BiSn2Zn2AsSb2 (No. 1), uniaxial strain ∥ [001]: -2.4%
functional: SevenNet-l3i5 (machine-learned potential)
mean atomic volume: 31.5 A^3/atom

Nb2ScLuSi2 (No. 51)
functional: hybrid DFT (HSE06)
mean density of states in a window of roughly ±0.4 eV centred on E_F: 0.631 states/eV per atom

GaB2NP2 (No. 156)
functional: DFT (PBEsol)
mean atomic volume: 11.7 A^3/atom

Ru3VNbSi2 (No. 160), (0001) plane strained biaxially by +3%
functional: DFT (r2SCAN)
mean atomic volume: 15.1 A^3/atom

VTaSi2As2 (No. 99), under biaxial strain of +3.6% in the (110) plane, other dimensions fixed
functional: DFT (PBEsol)
mean density of states in a window of roughly ±0.2 eV centred on E_F: 0.280 states/eV per atom
strain energy E_s: 46.40 meV per atom
mean biaxial stress (tension positive): 12.58 GPa

RhCrV2Ta2 (No. 6)
functional: PET-OMat-S (machine-learned potential)
mean atomic volume: 14.8 A^3/atom

HfNb2Mo (Immm)
functional: MACE-MPA-0 (machine-learned potential)
remark: without LO-TO splitting
highest-frequency Γ mode without LO–TO splitting: 200 cm^-1

HAlSeO5 (C2/c), on the lattice of HAlSO5
functional: hybrid DFT (HSE06)
remark: doubtful
hole effective mass (harmonic mean over directions): 2.825 m0